Q: What does MVS give for a neutral Zn monovacancy (V_Zn) (site 2 of 3) in Mg3CdZn3O7 (#8) (28 atoms per supercell)?
A: The total spin moment ms of the cell is 1.989 μ_B and the highest spin magnetic moment among all atomic sites is 0.424 μ_B.

Task: estimate the DFT (PBEsol) result for a neutral Cd monovacancy (V_Cd) in CdInGaO4 (#8) (28 atoms per supercell).
Answer: total spin moment ms of the cell 2 μ_B and highest spin magnetic moment among all atomic sites 0.286 μ_B

Task: estimate the r²SCAN+rVV10 result for substitutional Cu on the Mg site (Cu_Mg) in MgLa2MnO6 (#148) (1 of 4 replaced).
Answer: total spin moment ms of the cell 13 μ_B and highest spin magnetic moment among all atomic sites 2.588 μ_B

Task: estimate the vdW-DF-cx result for substitutional Ag on the Lu site (Ag_Lu) in C-type lutetium pyrosilicate (1 of 6 replaced).
Answer: total spin moment ms of the cell 2 μ_B and highest spin magnetic moment among all atomic sites 0.721 μ_B

Q: What does DFT-LDA give for a neutral Sr-on-K antisite (site 1 of 2) in K2SrSnCl6 (R3) (30-atom cell)?
A: The total spin moment ms of the cell is 1 μ_B and the highest spin magnetic moment among all atomic sites is 0.255 μ_B.

Task: estimate the mTASK result for a neutral F self-interstitial (F_i) in CsRbTeF6 (#143) (27 atoms per supercell).
Answer: total spin moment ms of the cell 1 μ_B and highest spin magnetic moment among all atomic sites 0.283 μ_B

Q: What does HISS give for a neutral Al monovacancy (V_Al) in Ni2AlO4 (#141) (28 atoms per supercell)?
A: The total spin moment ms of the cell is 9 μ_B and the highest spin magnetic moment among all atomic sites is 1.437 μ_B.

Q: What does DFT (PBEsol) give for substitutional P on the Se site (P_Se) (site 2 of 5) in a sheet of W2Mo3Se10 (1 of 20 replaced)?
A: The total spin moment ms of the cell is 0.981 μ_B.

Q: What does r²SCAN+rVV10 give for substitutional Ga on the Sn site (Ga_Sn) in Sr4SnO6 (#167) (1 of 4 replaced)?
A: The total spin moment ms of the cell is 1 μ_B and the highest spin magnetic moment among all atomic sites is 0.131 μ_B.

Q: What does DFT (PBEsol) give for P substituting for O in trigonal silver fulminate (AgNCO) (R-3) (1 in 6) (remark: doubtful)?
A: The total spin moment ms of the cell is 0.499 μ_B and the highest spin magnetic moment among all atomic sites is 0.059 μ_B.

Q: What does AM05 give for a neutral In-on-P antisite (In_P) (next to 4 In) in In5GaP2As4 (#156) (36 atoms per supercell) (remark: doubtful: the moment doesn't fit the electron count, so bands are partly filled on this k-mesh)?
A: The total spin moment ms of the cell is 0.667 μ_B and the highest spin magnetic moment among all atomic sites is 0.098 μ_B.

Q: What does r²SCAN+rVV10 give for substitutional Mo on the vanadium site (Mo_V) in KVCl6 (#216) (1 of 4 replaced)?
A: The total spin moment ms of the cell is 1 μ_B and the highest spin magnetic moment among all atomic sites is 0.566 μ_B.